Computed values

Compound  Symmetry  Functional  Remark  Bulk elastic modulus [GPa]  lab value
Ti3Pt3Ge2Si  I-4m2  PBE  -  156  -
NbWO4  Cmmm  PET-OMAD-S (machine-learned potential)  -  263  -
Cu6BrCl5  P31m  PET-OMAD-S (machine-learned potential)  -  59  -
Sc2Ge2S5  P-3m1  LDA  -  54  -
cubic PbF2  -  PBEsol  -  77  bulk modulus 61.07 GPa (fluorite, single crystal, 300 K, adiabatic, ultrasonic pulse)
In2CTe  R3m  PET-OMat-S (machine-learned potential)  -  44  -
Li4TaBiNbVO12  R3  PBEsol  -  112  -
ordered Sn0.5Si0.5O2  C2  SevenNet-l3i5 (machine-learned potential)  -  24  -
Ta2NbCN2  Amm2  MACE-MPA-0 (machine-learned potential)  -  284  -
ilmenite-type LiTaO3  R-3  PBEsol  -  88  LiTaO3 (R3c): bulk modulus 124.6 GPa (single crystal, 298 K, constant E, Reuss value from measured single-crystal elastic constants)
Pb2MoWO8  I-4  PBE  -  65  -
TaTiAl8  P2/m  EAM (force field)  doubtful: it relaxed to a cell whose proportions differ from the given one's by over 8%  63  -
ordered AlSb0.75As0.25  P-43m  PET-MAD-S 1.6 (machine-learned potential)  -  54  -
Rb2SnI6  Fm-3m  PBEsol+D3(BJ)  -  24  -
SnGeSeS  Pm  r2SCAN+rVV10  -  31  -
Al4NiAg3  R-3m  EAM (force field)  doubtful: it relaxed to a cell whose proportions differ from the given one's by over 8%  122  -
W6Mo  R-3  EAM (force field)  -  303  -
ordered Hf0.5Ti0.5Si2  Amm2  SevenNet-l3i5 (machine-learned potential)  -  149  -
wurtzite GaP  -  PBEsol  -  85  GaP (zincblende, F-43m): bulk modulus 87.4 GPa (EXAFS)
TiGeSi2N4O2  P1  MACE-MPA-0 (machine-learned potential)  -  80  -
Al2CoRu  P4/mmm  PBE  -  191  -
Fe4CoNi3Al8  Pm-3m  EAM (force field)  -  101  -
TaSiC2  R3m  PET-OMat-S (machine-learned potential)  -  193  -
InAlO3  R3c  PBEsol  -  181  -